Task: estimate the transition-state theory on optB88-vdW//r²SCAN+rVV10 (no better than guessing on published processes) result for the initial uptake of bis(ethylcyclopentadienyl)ruthenium after the inhibitor bis(dimethylamino)dimethylsilane (100 Pa; a layer with a one-molecule gap in each cell wherever it stays, which leaves SiOCH with none) on (100)-oriented Cu₂O carrying 5.6 OH/nm² in bridge sites (simulating copper's native oxide) relative to methyl-capped amorphous SiO₂ carrying 2.8 Si-CH₃ and 1.4 residual OH per nm² (simulating SiOCH) (precursor pressure of 10 Pa) (remark: r2SCAN+rVV10 missed its lab check on sticking probabilities; first steps on ideal surfaces, not a film's selectivity; one patch of a glass that a learned potential made; the limits are for a further step that takes 1 s or no time; the slab may have a lower form; this approach missed its lab check on selectivity; uptake on SiOCH may be too high; uptake on oxidised Cu is rough).
Answer: lower limit of log10 of the uptake rate on oxidised Cu over that on SiOCH (150 °C) 6.7 and upper limit of log10 of the uptake rate on oxidised Cu over that on SiOCH (150 °C) 18.1